Simulation summary

In the lab, unstrained SiC (2H, P63mc) shows a band gap of 3.2 eV. Calculations on 2H-SiC (P63mc) (-1.6% uniaxial strain along [1-100]) with DFT (PBEsol) yield a calculated band gap of 1.95 eV.
Calculations on Ag2AsPN4 (I-4) with HSE06 hybrid DFT yield a calculated band gap of 2.72 eV.
With HSEsol, we obtain for Cd3Zn3S4Se2 (P3m1) a calculated band gap of 2.09 eV.
Calculations on Y3SiC (Pm-3m) (on the lattice of Sc3SiC) with HSE06 hybrid DFT yield a calculated band gap of 0.00 eV.
Calculations on CsNaSeF6 (P312) (-1% biaxial strain in the (0001) plane) with r2SCAN meta-GGA yield a calculated band gap of 4.89 eV.
With DD-r2SCANH, we obtain for ZrSn2S3Se3 (P3m1) (-1% biaxial strain in the (0001) plane) a calculated band gap of 1.32 eV.
With vdW-DF3-opt1, we obtain for double perovskite Sr2AlNbO6 a calculated band gap of 3.06 eV.
Calculations on TiNi3 (Fmmm) with LAK yield a calculated band gap of 0.00 eV.